Within DFT (r2SCAN), hexagonal Co₂ScSi₂Zr (P6̄2m) is found to have a bulk modulus of 143 GPa.

Within a search for hops corrected in HSE06 (with a learned potential, which alone relaxed some or all structures), CoAlO3 (R-3) (ion: Li, by: interstitial, directions: 1) is found to have a migration barrier for interstitial Li along the easiest path, by HSE06 of 2.60 eV.

Within DFT (r2SCAN), the (011̄8) rhombohedral Mg₄N₄OSr₃ surface (R3̄m) is found to have a surface energy of 0.79 J/m2.

A H interstitial (Hᵢ) in monoclinic Be₄CdTe₅ (P2₁) was studied in r2SCAN+rVV10, against HSE06's band edges, where its defect's deepest level, from the nearer band edge equals 0.68 eV, its defect's donor level, below the conduction-band bottom equals 2.11 eV, its defect's acceptor level, above the valence-band top equals 0.68 eV and its formation energy of interstitial H⁺ at the valence-band top equals 1.48 eV.

orthorhombic CuO₄Re (Cmcm) was studied in DFT (r2SCAN), where its formation energy equals -1.42 eV/atom.

Within r2SCAN+rVV10, orthorhombic LiSn₂Te₃ (Immm) is found to have a volume of 28.8 Å³/atom.

Within DFT (r2SCAN), MgTi4Ni5Pd10 (P4/m) is found to have a bulk modulus of 188 GPa.

trigonal S₃SnSr₂ (P3̄m1) was studied in HSE06+D3, where its calculated band gap equals 2.23 eV.

Within DFT (r2SCAN), the (321) cubic B₃C₃Nd surface (Pm3̄n) is found to have a surface energy of 1.02 J/m2.

Within DFT (r2SCAN), CeHf2N4 (Cmcm) is found to have a volume of 12.9 Å³/atom.

the (111) cubic CaGe₃Pd surface (Pm3̄n) was studied in DFT (r2SCAN), where its surface energy equals 0.66 J/m2.

Within B3LYP, trigonal Al₁₇Au₁₈S₃₆Tl (P3̄m1) is found to have a calculated band gap of 2.55 eV.

Within DFT (r2SCAN), Ti3BO (Cmcm) is found to have a bulk modulus of 196 GPa.

Ti4Ta4C7 (R3m) (no spin) was studied in DFT (r2SCAN), where its formation energy equals -0.87 eV/atom.

monoclinic CuS₂Sc (C2/m) was studied in DFT (r2SCAN), where its shear modulus equals 41 GPa and its Young's modulus equals 105 GPa.

Within DFT (r2SCAN), rhombohedral Ba₃O₄Zn (R3̄c) is found to have a shear modulus of 34 GPa and a Young's modulus of 89 GPa.